When the (101) tetragonal PtRh₄Ti₅ surface (#123) (11.4 Å film) is calculated with HSE06, the work function φ is 3.88 eV.